HfCp(NMe2)3 adsorbed on bare GaN(10-10), coverage 0.55 per nm², reacted: split into HfC9H17N2 (on Ga and N) and C2H6N (on Ga), 4 Hf-C and 1 Hf-N bonds opened by HSE06-D3//r²SCAN+rVV10 (remark: not checked against measurements; other products may be lower) -> reactive adsorption energy from the gas (negative if exothermic) -4.18 eV
Si-H bond oxidation by HO₂⁻ in water (Si cluster model Si(SiH₃)₃-H), stepwise oxidation mechanism, 4 additional explicit waters, etchant concentration 1 mol/L by ωB97M-V/SMD//B3LYP-D4 (remark: this method missed its lab check) -> Gibbs energy of the reactant complex relative to the separated reactants (25 °C) 26.2 kJ/mol, Gibbs energy of the first transition state relative to the separated reactants (Si-O forms, 25 °C) 34.8 kJ/mol, Gibbs energy of the intermediate relative to the separated reactants (adduct, 25 °C) 23.6 kJ/mol, Gibbs energy of the product complex relative to the separated reactants (25 °C) -402.3 kJ/mol
clean Si₀.₂₅Ge₀.₇₅(001)-2×1, band of the antisymmetric deformation of CH3 bonded to Si (2 modes per cell) at the reacting site after the step SiH3CH3(g) → SiH2CH3* + H* (at the two atoms of one dimer (bare Si and bare Si)), cell area 2.5 nm² by r²SCAN+rVV10 (remark: not checked against measurements; the product may have lower forms) -> infrared intensity (per cell, field normal to the surface) 4.3 km/mol
polar orthorhombic (Pca21) ZrO₂ with Si on 3.12% of the cation sites and Sn on 3.12% of the cation sites, zero external stress, one Zr₃₀SiSnO₆₄ SQS supercell, one domain, index 1 for the long axis and 3 for the polar axis, pointing along P relative to fluorite by r²SCAN+rVV10 (remark: not checked against measurements) -> piezoelectric constant e33 -2.15 C/m², piezoelectric constant e31 -2.48 C/m², piezoelectric constant e32 -2.29 C/m², piezoelectric constant e15 -0.42 C/m², piezoelectric constant e24 0.92 C/m²
pristine Al(111), band of the skeletal bend at N bonded to Al and two C (mixed with the motion of the slab's own bonds; Al-N stretch of N bonded to Al and two C; one mode per cell) at the reacting site after the step Hf(NMe2)4 → Hf(NMe2)3* + NMe2*, cell area 1.1 nm² by rev-vdW-DF2 (remark: not checked against measurements; the product may have lower forms) -> infrared intensity (per cell, field normal to the surface) 0.7 km/mol
germanium, Er at a substitutional site, defect charge +1, Er in a relaxed off-site position, scattering by free carriers excluded by r²SCAN + T-matrix and Boltzmann transport (remark: this method missed its lab check on dopants that give free carriers; rough, as its electronic state depends on the k-points; sensitive to a small gap between the defect's levels; its structure depends on the supercell's size) -> threshold defect concentration (lowering the lattice thermal conductivity at 300 K by 10%) 2.4e+18 cm⁻³, threshold defect concentration (lowering the lattice thermal conductivity at 300 K by 50%) 5.1e+19 cm⁻³
aqueous-phase scission of the silicon–germanium bond in Si(OH)F₂-GeH₃ (a molecular model for SiGe) by the F⁻ ion, with 3 extra explicit water molecules and 1 M etchant, via an associative route by ωB97M-V/SMD//B3LYP-D4 (remark: this method missed its lab check; the change with temperature is unreliable; ωB97M-V's barriers for Ge and SiGe are far above those from measured etch rates) -> Gibbs energy barrier at 80 °C (largest rise from the reactants or any minimum reached first) 50.6 kJ/mol, log10 of the Eyring rate per bond in s⁻¹ (80 °C, 1 mol/L of etchant) 5.4
transition state 2 for aqueous-phase rupture of the Nb–O bond by HF plus H₃O⁺ in a NbO(OH)₂-ONbO(OH)₂ cluster representing Nb₂O₅, 3 further explicit waters, etchant at 1 mol/L, its parts already together, a path on which the metal first binds the new group; at this point: Nb-O breaks by B3LYP-D4/C-PCM -> magnitude of the imaginary frequency 48 cm-1